Compound, Space group, Method, Result
GdYbV₂O₈, I-4m2, DFT-r2SCAN, hole mass (in the ab plane) 27 m_e; hole mass (along c) 28 m_e
Y5MgPd6, Immm, DFT-r2SCAN, plasma frequency 4.54 eV; rms Fermi velocity 5.55 ×10⁵ m/s; resistivity times mean free path 14.1 ×10⁻¹⁶ Ω m²; lowest plasma frequency 4.12 eV; highest plasma frequency 5.19 eV; resistivity times mean free path along best axis 11.2 ×10⁻¹⁶ Ω m²
BaCoRuAs₂, I-4m2, DFT-r2SCAN, "electrons per atom (filled shells, As 4s) 1.7; band centre from the Fermi level (filled shells, As 4s) -11.88 eV; electrons per atom (filled shells, As 4p) 3.9; band centre from the Fermi level (filled shells, As 4p) -4.16 eV"
Ag2Au6Sn, C2/m, DFT-r2SCAN, interband ε2 (3 eV) 7.8; interband ε2 (5 eV) 4.9
La₂Ru₂B₂C, C2/m, DFT-r2SCAN, shear modulus 48.5 GPa; Young's modulus 127 GPa; Poisson ratio 0.31; density 7.21 g/cm³; hydrostatic bulk modulus 110 GPa; universal anisotropy index 0.54
Cs₂LiScBi₂, Ibam, r2SCAN+rVV10, quadrupole coupling size (Li) 0.073 MHz; highest NQR line (Li) 0.040 MHz; field gradient Vzz (Sc) 2.24 ×10²¹ V/m²; field gradient's asymmetry (Sc) 0.93; quadrupole coupling size (Sc) 11.9 MHz; highest NQR line (Sc) 2.32 MHz
RuZn6, Fm-3m, DFT-r2SCAN, energy of formation -0.2 eV/atom
SrLaPd₂P₂, P6₃/mmc, DFT-r2SCAN, shear modulus 42.1 GPa; Young's modulus 109 GPa; Poisson ratio 0.30; density 6.42 g/cm³; hydrostatic bulk modulus 88.9 GPa; universal anisotropy index 0.27
ordered Ba₀.₂₅Ca₀.₇₅Mg, P4/mmm, DFT-r2SCAN, resistivity times mean free path along worst axis 18.0 ×10⁻¹⁶ Ω m²
Ni₁₄IrZn, Amm2, DFT-r2SCAN, mean Bader charge (Ni) 0.02 e; mean Bader charge (Ir) -0.65 e; mean Bader charge (Zn) 0.41 e
SrCoP₂O₇, P2₁/c, r2SCAN+U shifted to the HSE06 gap, onset of direct absorption at 1 per μm 5.00 eV; theoretical onset above band gap 0.04 eV; onset of direct absorption at 10 per μm 7.03 eV; direct absorption at 589 nm 0.00 per μm; efficiency of an ideal solar cell 0.5 μm thick by direct absorption 0.0 %
Ca₂Co₂GaC, Immm, DFT-r2SCAN, bulk modulus 78 GPa
Sc₅Ni₂PtIn₂, P4/mbm, DFT-r2SCAN, "electrons per atom (filled shells, Sc 3d) 1.9; band centre from the Fermi level (filled shells, Sc 3d) -2.11 eV; electrons per atom (filled shells, Ni 3d) 8.9; band centre from the Fermi level (filled shells, Ni 3d) -2.38 eV; electrons per atom (filled shells, Pt 5d) 9.0; band centre from the Fermi level (filled shells, Pt 5d) -3.91 eV"
Zr₅Sn₂C₃, R-3m, DFT-r2SCAN, colour CIELAB (L*) 76; colour CIELAB (a*) -2; colour CIELAB (b*) 4; colour CIELAB (C*) 4
Ca2SeS, P4/mmm, r2SCAN+SOC, valence split off energy 0.26 eV; valence spin splitting 0.00 meV; valence spin splitting coefficient α 0.00 eV Å; conduction spin splitting 0.00 meV; conduction spin splitting coefficient α 0.00 eV Å
MgZr₃P₄, P2/c, DFT-r2SCAN, mean Bader charge (Mg) 1.69 e; mean Bader charge (Zr) 1.82 e; mean Bader charge (P) -1.78 e
TlAg₂PtCl₈, P-1, r2SCAN+rVV10, nearest neighbours (Pt–Cl) 2.34 Å; nearest neighbours (Ag–Cl) 2.52 Å; nearest neighbours (Tl–Cl) 2.72 Å
ScNbN₂, P6₃/mmc, DFT-r2SCAN, energy above hull 0.0 meV/atom; cohesive energy 6.88 eV/atom; density 6.38 g/cm³
K₂ZnSiO₄, Pca2₁, DFT-r2SCAN, mean Bader charge (K) 0.85 e; mean Bader charge (Zn) 1.32 e; mean Bader charge (Si) 3.30 e; mean Bader charge (O) -1.58 e
MnFePt14, Amm2, DFT-r2SCAN, states at the Fermi level 1.22 per eV per atom
TaWSe₄, P-6m2, r2SCAN+rVV10, energy of formation -0.8 eV/atom
TlCeP₂Se₆, P2₁/c, r2SCAN+rVV10 shifted to the HSE06 gap, refractive index at long wavelengths 2.54; electronic permittivity 6.44; refractive index at 589 nm 2.67; birefringence at long wavelengths 0.125; birefringence at 589 nm 0.140; onset of direct absorption at 1 per μm 3.19 eV
Rb₃TlNp₂Se₆, C2/m, r2SCAN+rVV10, volume 32 Å³/atom
LaAg₅Al₂, Immm, DFT-r2SCAN, states at the Fermi level 0.41 per eV per atom